Computed values

crystal  system  functional  remark  result
the reaction CCHC* → CHC* + C* on Ru(0001) precovered with 3.9 CO per nm²  1.02 nm² cell  harmonic transition-state theory on rev-vdW-DF2  this method missed its lab check on clean surfaces' barriers  log10 of the forward rate constant in s⁻¹ (200 °C) 3.0; log10 of the forward rate constant in s⁻¹ (300 °C) 4.9; log10 of the forward rate constant in s⁻¹ (400 °C) 6.2; log10 of the backward rate constant in s⁻¹ (300 °C, per site at unit coverages) 2.7
CH$_3$CH(CH$_3$)NCHCH$_3$* → CH$_3$CH(CH$_3$)NCCH$_3$* + H* on the Al-terminated θ-CuAl$_2$(001) surface  -  harmonic transition-state theory on RPBE//rev-vdW-DF2  -  log10 of the forward rate constant in s⁻¹ (200 °C) 4.6; log10 of the forward rate constant in s⁻¹ (300 °C) 6.2; log10 of the forward rate constant in s⁻¹ (400 °C) 7.4; log10 of the backward rate constant in s⁻¹ (300 °C, per site at unit coverages) 9.8; log10 of the reaction probability per collision from the gas (300 °C) -5.6
the reaction RhO(hfac)* → Rh(hfac)* + O* on Rh(211)  hfac: hexafluoroacetylacetonate  harmonic transition-state theory on rev-vdW-DF2  this method missed its lab check on barriers; the barrier may be far too high, as the path may not begin at the reactant's lowest pose; no saddle was found on the path  log10 of the forward rate constant in s⁻¹ (200 °C) 6.4; log10 of the forward rate constant in s⁻¹ (300 °C) 7.8; log10 of the forward rate constant in s⁻¹ (400 °C) 8.7; log10 of the backward rate constant in s⁻¹ (300 °C, per site at unit coverages) 7.6
dissociation of CH$_3$OH* into CH$_3$O* and H* on N-terminated ε-TaN(10-11)  -  harmonic transition-state theory on r2SCAN+rVV10//rev-vdW-DF2  the same calculation in rev-vdW-DF2 missed its lab check on barriers  log10 of the forward rate constant in s⁻¹ (200 °C) 11.6; log10 of the forward rate constant in s⁻¹ (300 °C) 11.7; log10 of the forward rate constant in s⁻¹ (400 °C) 11.8; log10 of the backward rate constant in s⁻¹ (300 °C, per site at unit coverages) -4.9; log10 of the reaction probability per collision from the gas (300 °C) 0.0
the reaction SiH3CH3* → CH3* + SiH3* on Cu(111)  -  harmonic transition-state theory on optB88-vdW//rev-vdW-DF2  the same calculation in rev-vdW-DF2 missed its lab check on barriers; a lower path, on which other bonds change too, may exist  log10 of the forward rate constant in s⁻¹ (200 °C) -4.7; log10 of the forward rate constant in s⁻¹ (300 °C) -1.7; log10 of the forward rate constant in s⁻¹ (400 °C) 0.5; log10 of the backward rate constant in s⁻¹ (300 °C, per site at unit coverages) 2.0; log10 of the reaction probability per collision from the gas (300 °C) -14.9
CH$_2$CCHCCH(ads) → CH$_2$CCHCC(ads) + H(ads) on RhAl(110) with mixed Al/Rh termination  -  harmonic transition-state theory on rev-vdW-DF2  this method missed its lab check on barriers  log10 of the forward rate constant in s⁻¹ (200 °C) 2.1; log10 of the forward rate constant in s⁻¹ (300 °C) 4.1; log10 of the forward rate constant in s⁻¹ (400 °C) 5.5; log10 of the backward rate constant in s⁻¹ (300 °C, per site at unit coverages) 7.2; log10 of the reaction probability per collision from the gas (300 °C) 0.0
SiH$_2$CH$_2$CHCH$_2$* dissociation to SiHCH$_2$CHCH$_2$* + H* on Si-terminated RhSi(011), a MnP-type structure indexed with b < a < c  -  harmonic transition-state theory on r2SCAN+rVV10//rev-vdW-DF2  the same calculation in rev-vdW-DF2 missed its lab check on barriers; no saddle was found on the path  log10 of the forward rate constant in s⁻¹ (200 °C) 9.0; log10 of the forward rate constant in s⁻¹ (300 °C) 9.9; log10 of the forward rate constant in s⁻¹ (400 °C) 10.5; log10 of the backward rate constant in s⁻¹ (300 °C, per site at unit coverages) 8.1
surface reaction SiH$_3$SiH$_2$_ads → SiH$_3$_ads + SiH$_2$_ads on tetragonal MoSi$_2$(112), Si termination  -  harmonic transition-state theory on RPBE//rev-vdW-DF2  -  log10 of the forward rate constant in s⁻¹ (200 °C) 5.2; log10 of the forward rate constant in s⁻¹ (300 °C) 6.5; log10 of the forward rate constant in s⁻¹ (400 °C) 7.4; log10 of the backward rate constant in s⁻¹ (300 °C, per site at unit coverages) 3.2